According to LAK on r2SCAN geometries, an H atom (neighbours In at 1.88 Å (which has 6 O), In at 1.91 Å (5 O); nearest O at 2.29 and 2.41 Å) at interstitial H (charge -1; as H on metal; nearest metals In at 1.9 Å, In at 1.9 Å, In at 2.5 Å, In at 2.8 Å and Zn at 3.3 Å) in amorphous In-Ga-Zn oxide (In:Ga:Zn = 5:1:3) (remark: such values missed their lab check, which had only other elements; a learned potential made the glass; usually not the lowest form at this charge) has a ²H C_Q of 0.045 MHz and an EFG asymmetry parameter η of 0.55.

According to LAK on r2SCAN geometries, an H atom (neighbours Ga at 1.64 Å (which has 3 O), In at 2.25 Å (5 O); nearest O at 2.69 and 2.70 Å) at an O vacancy holding one H (charge -1; as H on metal; the missing O was bonded to 3 In and 1 Ga; nearest metals Ga at 1.6 Å, In at 2.3 Å, In at 2.6 Å, In at 3.0 Å and In at 3.6 Å) in amorphous indium-gallium oxide (3:1 In:Ga) (remark: such values missed their lab check, which had only other elements; a learned potential made the glass; it may ionize in a larger cell; metals trap two of the electrons, and in HSE06 such forms are almost never as stable as charge +1) has a ²H C_Q of 0.061 MHz and an EFG asymmetry parameter η of 0.34.

According to r²SCAN, an H atom (of a hydroxyl; nearest O at 0.993 and 1.78 Å; its O has In at 2.24 Å (which has 5 O), In at 2.25 Å (6 O), In at 2.37 Å (6 O)) at interstitial H (charge -1; as a hydroxyl; nearest metals In at 2.6 Å, In at 2.8 Å, In at 2.9 Å, Ga at 3.0 Å and In at 3.1 Å) in amorphous indium gallium zinc oxide with an atomic ratio of In:Ga:Zn = 2:2:1 (remark: such values missed their lab check, which had only other elements; a learned potential made the glass; the structure isn't a minimum in HSE06; metals trap two of the electrons, and in HSE06 such forms are almost never as stable as charge +1; includes a lasting rearrangement of the glass) has a ²H C_Q of 0.214 MHz and an EFG asymmetry parameter η of 0.07.

According to LAK on r2SCAN geometries, an H atom (of a hydroxyl; nearest O at 0.977 and 2.07 Å; its O has Zn at 2.11 Å (which has 4 O), In at 2.26 Å (6 O), In at 2.28 Å (5 O)) at interstitial H (charge +1; as a hydroxyl; nearest metals In at 2.6 Å, In at 2.7 Å, Zn at 2.9 Å, In at 2.9 Å and In at 3.1 Å) in amorphous indium gallium zinc oxide with an atomic ratio of In:Ga:Zn = 3:1:1 (remark: such values missed their lab check, which had only other elements; a learned potential made the glass) has a ²H C_Q of 0.261 MHz and an EFG asymmetry parameter η of 0.07.

At the HSE06 on r2SCAN geometries level, an H atom (of a hydroxyl; nearest O at 0.973 and 2.60 Å; its O has Zn at 2.07 Å (which has 4 O), Zn at 2.08 Å (4 O), In at 2.30 Å (5 O); H at 1.82 Å) at an O vacancy holding two H (charge +2; as one H on metal and a hydroxyl; the missing O was bonded to 3 In; nearest metals In at 2.1 Å, In at 2.2 Å, In at 2.9 Å, Zn at 3.5 Å and In at 3.6 Å) in amorphous In-Zn oxide (In:Zn = 1:5) (remark: such values missed their lab check, which had only other elements; a learned potential made the glass) shows a ²H C_Q of 0.281 MHz and an EFG asymmetry parameter η of 0.02.

According to HSE06 on r2SCAN geometries, an H atom (of a hydroxyl; nearest O at 0.993 and 1.67 Å; its O has Zn at 2.02 Å (which has 4 O), In at 2.19 Å (6 O)) at interstitial H (charge -1; as a hydroxyl; nearest metals Zn at 2.5 Å, Zn at 2.5 Å, Zn at 2.6 Å, In at 2.6 Å and In at 2.6 Å) in amorphous indium-zinc oxide (1:1 In:Zn) (remark: such values missed their lab check, which had only other elements; a learned potential made the glass; metals trap two of the electrons, and in HSE06 such forms are almost never as stable as charge +1) has a ²H C_Q of 0.207 MHz and an EFG asymmetry parameter η of 0.03.

According to r²SCAN, an H atom (neighbours In at 1.82 Å (which has 4 O), In at 2.02 Å (4 O); nearest O at 2.48 and 2.56 Å) at interstitial H (charge -1; as H on metal; nearest metals In at 1.8 Å, In at 2.0 Å, Ga at 2.8 Å, Zn at 3.3 Å and Zn at 3.4 Å) in amorphous indium gallium zinc oxide with an atomic ratio of In:Ga:Zn = 4:2:3 (remark: such values missed their lab check, which had only other elements; a learned potential made the glass; usually not the lowest form at this charge; includes a lasting rearrangement of the glass) has a ²H C_Q of 0.059 MHz and an EFG asymmetry parameter η of 0.24.

According to LAK on r2SCAN geometries, an H atom (neighbours Ga at 1.61 Å (which has 5 O); nearest O at 2.51 and 2.71 Å) at interstitial H (charge -1; as H on metal; nearest metals Ga at 1.6 Å, Ga at 2.6 Å, Ga at 3.1 Å, Ga at 3.2 Å and Ga at 3.3 Å) in amorphous indium-gallium oxide (1:5 In:Ga) (remark: such values missed their lab check, which had only other elements; a learned potential made the glass; usually not the lowest form at this charge) has a ²H C_Q of 0.063 MHz and an EFG asymmetry parameter η of 0.07.

According to LAK on r2SCAN geometries, an H atom (neighbours In at 1.91 Å (which has 5 O), In at 1.92 Å (5 O); nearest O at 2.46 and 2.51 Å) at interstitial H (charge -1; as H on metal; nearest metals In at 1.9 Å, In at 1.9 Å, In at 3.0 Å, In at 3.1 Å and In at 3.4 Å) in amorphous indium-zinc oxide (2:1 In:Zn) (remark: such values missed their lab check, which had only other elements; a learned potential made the glass; the structure isn't a minimum in HSE06; usually not the lowest form at this charge) has a ²H C_Q of 0.038 MHz and an EFG asymmetry parameter η of 0.61.

According to LAK on r2SCAN geometries, an H atom (neighbours In at 1.81 Å (which has 4 O), In at 2.28 Å (5 O), In at 2.43 Å (5 O); nearest O at 2.48 and 2.73 Å) at an O vacancy holding two H (charge +2; as one H on metal and a hydroxyl; the missing O was bonded to 4 In; nearest metals In at 2.0 Å, In at 2.2 Å, In at 2.3 Å, In at 2.5 Å and Ga at 3.5 Å) in amorphous indium gallium zinc oxide with an atomic ratio of In:Ga:Zn = 3:1:2 (remark: such values missed their lab check, which had only other elements; a learned potential made the glass; includes a lasting rearrangement of the glass) has a ²H C_Q of 0.047 MHz and an EFG asymmetry parameter η of 0.21.

According to HSE06 on r2SCAN geometries, an H atom (of a hydroxyl; nearest O at 1.005 and 1.59 Å; its O has Zn at 1.91 Å (which has 4 O), Zn at 2.03 Å (4 O)) at interstitial H (charge -1; as a hydroxyl; nearest metals Zn at 2.4 Å, Zn at 2.4 Å, Ga at 2.6 Å, In at 2.9 Å and In at 3.5 Å) in low-density amorphous InGaZnO4 (5.24 g/cm³) (remark: such values missed their lab check, which had only other elements; a learned potential made the glass; it may ionize in a larger cell; metals trap two of the electrons, and in HSE06 such forms are almost never as stable as charge +1) has a ²H C_Q of 0.184 MHz and an EFG asymmetry parameter η of 0.06.

According to r²SCAN, an H atom (neighbours Ga at 1.69 Å (which has 3 O), In at 2.03 Å (5 O); nearest O at 2.53 and 2.61 Å) at an O vacancy holding one H (charge -1; as H on metal; the missing O was bonded to 1 In and 2 Ga; nearest metals Ga at 1.8 Å, In at 2.1 Å, Ga at 2.7 Å, In at 3.2 Å and Zn at 3.3 Å) in amorphous indium gallium zinc oxide with an atomic ratio of In:Ga:Zn = 2:1:1 (remark: such values missed their lab check, which had only other elements; a learned potential made the glass; it may ionize in a larger cell; metals trap two of the electrons, and in HSE06 such forms are almost never as stable as charge +1; includes a lasting rearrangement of the glass) has a ²H C_Q of 0.044 MHz and an EFG asymmetry parameter η of 0.56.

According to r²SCAN, an H atom (neighbours In at 1.84 Å (which has 5 O), In at 2.01 Å (3 O); nearest O at 2.69 and 2.73 Å) at an O vacancy holding two H (charge 0; as two H on metals; the missing O was bonded to 3 In; nearest metals In at 1.7 Å, In at 2.3 Å, In at 2.3 Å, In at 3.1 Å and In at 3.6 Å) in amorphous indium gallium zinc oxide with an atomic ratio of In:Ga:Zn = 10:1:1 (remark: such values missed their lab check, which had only other elements; a learned potential made the glass) has a ²H C_Q of 0.050 MHz and an EFG asymmetry parameter η of 0.37.

According to LAK on r2SCAN geometries, an H atom (neighbours Ga at 1.69 Å (which has 4 O), In at 2.05 Å (5 O); nearest O at 2.56 and 2.75 Å) at an O vacancy holding one H (charge +1; as H on metal; the missing O was bonded to 3 In and 1 Ga; nearest metals Ga at 1.8 Å, In at 2.3 Å, In at 2.4 Å, Ga at 3.2 Å and In at 3.3 Å) in amorphous indium-gallium oxide (1:1 In:Ga) (remark: such values missed their lab check, which had only other elements; a learned potential made the glass) has a ²H C_Q of 0.059 MHz and an EFG asymmetry parameter η of 0.22.

According to r²SCAN, an H atom (neighbours Zn at 1.68 Å (which has 3 O), In at 1.99 Å (5 O); nearest O at 2.73 and 2.78 Å) at an O vacancy holding one H (charge +1; as H on metal; the missing O was bonded to 4 In and 1 Zn; nearest metals Zn at 1.9 Å, In at 2.4 Å, In at 2.6 Å, In at 2.8 Å and In at 2.8 Å) in amorphous indium-zinc oxide (5:1 In:Zn) (remark: such values missed their lab check, which had only other elements; a learned potential made the glass) has a ²H C_Q of 0.046 MHz and an EFG asymmetry parameter η of 0.58.

According to LAK on r2SCAN geometries, an H atom (neighbours Ga at 1.60 Å (which has 3 O); nearest O at 2.59 and 2.65 Å) at an O vacancy holding one H (charge +1; as H on metal; the missing O was bonded to 1 In and 3 Ga; nearest metals Ga at 1.6 Å, Ga at 2.3 Å, In at 2.4 Å, Ga at 2.5 Å and Ga at 3.1 Å) in amorphous indium gallium zinc oxide with an atomic ratio of In:Ga:Zn = 1:3:2 (remark: such values missed their lab check, which had only other elements; a learned potential made the glass) has a ²H C_Q of 0.072 MHz and an EFG asymmetry parameter η of 0.02.